First-principles data

With DFT (r2SCAN), we obtain for the (10-10) surface of U2Co3Si in P63/mmc a workfunction of 3.2 eV.
Calculations on the (001) face of barium aluminum iodide (Ba5AlI4) in I4/m with DFT (r2SCAN) yield a workfunction of 2.0 eV.
With DFT (r2SCAN), we obtain for the (011) face of yttrium aluminum carbide (YAlC) in Cmcm a workfunction of 3.1 eV.
With r2SCAN+rVV10, we obtain for a (310)-oriented Y5Sb4S surface in I4/m a workfunction of 3.6 eV.
Calculations on the (116) face of PrAg2Sn2 intermetallic in I4/mmm with r2SCAN+rVV10 yield a workfunction of 4.0 eV.
Calculations on the (110) surface of PdAu7 in Fm-3m with DFT (r2SCAN) yield a workfunction of 5.1 eV.
With DFT (r2SCAN), we obtain for the (10-11) face of molybdenum telluride (Mo3Te4) in R-3 a workfunction of 5.1 eV.
With DFT-PBEsol, we obtain for the (100) face of Sr2Au3Bi intermetallic in P21/m a workfunction of 2.5 eV.